## 3C-SiC (space group F-43m), aluminum at the carbon position, charge state +1, 2 unpaired electrons
PBEsol results
remark: rough, as its electronic state depends on the k-points
distance from Al to Si (the 3 nearest Si): 2.24 Å
distance from Al to Si (the 4th nearest Si): 2.26 Å